Simulation summary

Calculations on an O atom (bonded to 2 Ga; 3.48 Å from the defect) at interstitial H (charge -1; as a hydroxyl; nearest metals Ga at 2.5 Å, Ga at 2.5 Å, Ga at 2.6 Å, Ga at 3.0 Å and Ga at 3.1 Å) in Ga-Zn-O in the amorphous phase (Ga:Zn at. ratio 2:1) with HSE06 on r²SCAN geometries (remark: such values missed their lab check; a learned potential made the glass; metals trap two of the electrons; includes a lasting rearrangement of the glass) yield a quadrupole coupling C_Q of ¹⁷O of -5.63 MHz.

With DFT (r2SCAN), we obtain for an O atom (neighbours Ga at 1.87 Å (which has 5 O), In at 2.22 Å (6 O), In at 2.24 Å (5 O), In at 2.28 Å (5 O); 2.54 Å from the defect) at interstitial H (charge -1; as H on metal; nearest metals In at 1.8 Å, Ga at 2.4 Å, Ga at 2.9 Å, In at 2.9 Å and Zn at 3.0 Å) in amorphous 3:2:1 indium-gallium-zinc oxide (remark: such values missed their lab check; a learned potential made the glass; usually not the lowest form at this charge) a quadrupole coupling C_Q of ¹⁷O of 1.51 MHz and a field-gradient asymmetry η of 0.63.

With HSE06 on r²SCAN geometries, we obtain for an O atom (bonded to 1 In and 2 Ga; 2.98 Å from the defect) at an O vacancy (charge 0; the missing O was bonded to 1 In, 1 Ga and 1 Zn; nearest metals Ga at 1.5 Å, In at 1.6 Å, Zn at 2.2 Å, Ga at 3.3 Å and Ga at 3.6 Å) in amorphous 1:4:1 indium-gallium-zinc oxide (remark: such values missed their lab check; a learned potential made the glass) a quadrupole coupling C_Q of ¹⁷O of 5.55 MHz.

Calculations on an O atom (bonded to 3 Ga; 2.55 Å from the defect) at an O vacancy holding one H (charge -1; as H on metal; the missing O was bonded to 3 Ga; nearest metals Ga at 1.5 Å, Ga at 1.8 Å, Ga at 2.2 Å, Ga at 3.3 Å and Ga at 3.4 Å) in Ga2O3 in the amorphous state with DFT (r2SCAN) (remark: such values missed their lab check; a learned potential made the glass; metals trap two of the electrons) yield a quadrupole coupling C_Q of ¹⁷O of 4.47 MHz and a field-gradient asymmetry η of 0.66.

With HSE06 on r²SCAN geometries, we obtain for an O atom (bonded to 1 In, 1 Ga and 1 Zn; 3.04 Å from the defect) at an O vacancy (charge +2; the missing O was bonded to 2 In and 1 Ga; nearest metals In at 2.3 Å, In at 2.3 Å, Ga at 3.2 Å, Ga at 3.3 Å and Ga at 3.3 Å) in amorphous 1:1:2 indium-gallium-zinc oxide (remark: such values missed their lab check; a learned potential made the glass; includes a lasting rearrangement of the glass) a quadrupole coupling C_Q of ¹⁷O of 5.26 MHz.

With HSE06 on r²SCAN geometries, we obtain for an O atom (bonded to 1 In and 2 Ga at 1.82 to 2.14 Å) in In-Ga-O in the amorphous phase (In:Ga at. ratio 1:2) (defect-free, quenched sample 6) (remark: such values missed their lab check; a learned potential made the glass) a quadrupole coupling C_Q of ¹⁷O of 4.52 MHz.

Calculations on an O atom (bonded to 4 In at 2.15 to 2.56 Å) in amorphous 10:1:1 indium-gallium-zinc oxide (defect-free, quenched sample 7) with HSE06 on r²SCAN geometries (remark: such values missed their lab check; a learned potential made the glass) yield a quadrupole coupling C_Q of ¹⁷O of 5.36 MHz.

With HSE06 on r²SCAN geometries, we obtain for an O atom (bonded to 4 In; 2.61 Å from the defect) at an O vacancy (charge +2; the missing O was bonded to 3 In; nearest metals In at 2.3 Å, In at 2.5 Å, In at 2.8 Å, In at 3.2 Å and In at 3.2 Å) in amorphous In-Zn oxide (In:Zn = 5:1) (remark: such values missed their lab check; a learned potential made the glass; the sign means little, as η is near 1) a quadrupole coupling C_Q of ¹⁷O of -3.42 MHz.

Calculations on an O atom (bonded to 3 Ga at 1.82 to 2.12 Å) in amorphous In-Ga oxide (In:Ga = 1:5) (defect-free, quenched sample 3) with HSE06 on r²SCAN geometries (remark: such values missed their lab check; a learned potential made the glass; the sign means little, as η is near 1) yield a quadrupole coupling C_Q of ¹⁷O of 5.45 MHz.

With HSE06 on r²SCAN geometries, we obtain for an O atom (bonded to 1 In, 1 Ga and 1 Zn; 3.93 Å from the defect) at interstitial H (charge -1; as H on metal; nearest metals In at 1.8 Å, Zn at 1.9 Å, Zn at 2.5 Å, Zn at 3.0 Å and Zn at 3.0 Å) in amorphous 1:3:6 indium-gallium-zinc oxide (remark: such values missed their lab check; a learned potential made the glass; usually not the lowest form at this charge) a quadrupole coupling C_Q of ¹⁷O of 3.89 MHz.

Calculations on an O atom (bonded to 2 In, 1 Ga and 1 Zn at 1.91 to 2.21 Å) in amorphous 3:1:1 indium-gallium-zinc oxide (defect-free, quenched sample 5) with DFT (r2SCAN) (remark: such values missed their lab check; a learned potential made the glass) yield a quadrupole coupling C_Q of ¹⁷O of 3.04 MHz and a field-gradient asymmetry η of 0.43.

Calculations on an O atom (bonded to 4 Zn at 1.93 to 2.03 Å) in Ga-Zn-O in the amorphous phase (Ga:Zn at. ratio 1:5) (defect-free, quenched sample 4) with DFT (r2SCAN) (remark: such values missed their lab check; a learned potential made the glass; the sign means little, as η is near 1) yield a quadrupole coupling C_Q of ¹⁷O of 1.85 MHz and a field-gradient asymmetry η of 0.92.